First-principles data

According to DFT (PBE), the (010) surface of W2Ag (space group Fmmm) (6.6 Å film) has a mean distance to the nearest neighbour of 2.676 Å, a distance between the film's outermost nuclei of 4.765 Å and a shortest distance between two atoms of 2.538 Å.

According to DFT (PBE), tetragonal Cl8Li2MnNa4 (space group #139) has a net spin moment of the cell of 10 μB and a largest spin moment on one atom of 4.374 μB.

According to PBEsol+D3, the (010) surface of BaNCSCl (space group P21/m) (9.3 Å film) has a calculated smallest direct gap of 4.055 eV.

Experimentally, SnO (P4/nmm) has an ionisation energy of 4.65 eV (film, p-type, measured in air, photoelectron spectroscopy in air). At the PBE+D3 level, a sheet of alpha-SnO (space group P4/nmm) (2 layers) shows an ionization energy of 4.52 eV.

According to DFT (PBEsol), Mg substituting for Cu in 2H-CuInO2 (space group P63/mmc) (1 in 8) has a lattice constant a of 3.318 Å, a lattice constant c of 11.65 Å, a mean distance from the doped site to its 2 nearest neighbours of 1.880 Å and a change in volume per atom of 1.466 %.

At the DFT (PBE) level, orthorhombic GeSi3Sn2 (space group #44) (remark: without LO-TO splitting) shows a top optical phonon of 403 cm-1.

According to DFT (r2SCAN), the (010) surface of Ta2O5 (space group Cmmm) (6.5 Å film) (remark: doubtful: it includes the strain energy of another functional's geometry) has a surface energy of 0.82 J/m2.

At the DFT (PBE) level, a hexagonal MoN2Nb(11-20) slab (space group #187) (8.8 Å slab) (remark: doubtful: it includes the strain energy of another functional's geometry) shows a surface energy of 1.66 J/m2.

According to DFT-LDA, W-site vanadium in trigonal NbSe4W (space group #164) (1 in every 6 substituted) (remark: doubtful) has a density of states within about 0.4 eV of the Fermi level of 0.482 states/eV per atom.

According to PW91, Cd substituting for Ga in Mo6GaAl (space group Pm-3) (1 in 4) has a density of states within about 0.4 eV of the Fermi level of 0.448 states/eV per atom.

At the DFT (PBE) level, an orthorhombic AlAs3GaIn(010) slab (space group #44) (4.2 Å slab) shows an electron affinity of 3.86 eV.

At the PBE+D3(BJ) level, a freestanding sheet of beta-Cl2Mg (layer number N = 1) shows a mean distance to the nearest neighbour of 2.505 Å, a height between the outermost atoms of 2.766 Å and a lattice constant a of 3.617 Å.

According to DFT (r2SCAN), monoclinic Mo2N4TaW (space group #10) has a density of states within about 0.4 eV of the Fermi level of 0.418 states/eV per atom.

According to SevenNet-0 (machine-learned potential), Ti4Fe5CoGa2 (space group Amm2) has a bulk modulus of 151 GPa.

At the SevenNet-l3i5 (machine-learned potential) level, rhombohedral InP2Tl (space group #160) shows a shear modulus (Hill average) of 28.94 GPa, a Young's modulus (Hill average) of 71.35 GPa, an elastic constant C11 of 88.64 GPa, an elastic constant C12 of 26.87 GPa, an elastic constant C13 of 20.25 GPa and an elastic constant C33 of 88.73 GPa.

At the SevenNet-l3i5 (machine-learned potential) level, LiAg3Mg2C4O12 (space group P1) shows a bulk modulus of 62 GPa.